Calculated properties

We ran HSE06 hybrid DFT on C₁₆H₁₂FNO₅S [P1̄, No. 2] and found that its calculated least direct gap is 4.48 eV and its calculated band gap with spin-orbit coupling is 4.44 eV.
We ran HSE06 hybrid DFT on K₈P₂Po [Immm, No. 71] and found that its calculated least direct gap is 1.09 eV, its calculated band gap with spin-orbit coupling is 1.04 eV and its calculated least direct gap with spin-orbit coupling is 1.08 eV.
We ran HSE06 hybrid DFT on AgBr₄Cl [P1̄, No. 2] and found that its calculated least direct gap is 2.34 eV and its calculated band gap with spin-orbit coupling is 2.25 eV.
We ran HSE06 hybrid DFT on TlCrSe₂O₈ [P3̄, No. 147] and found that its calculated least direct gap is 4.66 eV and its calculated band gap with spin-orbit coupling is 4.61 eV.